First-principles data

Q: What does HSE06 hybrid DFT give for B on Al's site in amorphous Al2O3 (mean over sites) (remark: this method missed its lab check; a learned potential made the glass; only 3 of 6 sites gave a value)?
A: The vertical (Franck–Condon) +1 → 0 transition level above the VBM is 2.63 eV, the vertical transition level (+1 → 0), depth below the conduction band minimum is 2.78 eV, the vertical (Franck–Condon) -1 → 0 transition level above the VBM is 3.43 eV and the vertical transition level (-1 → 0), depth below the conduction band minimum is 2.03 eV.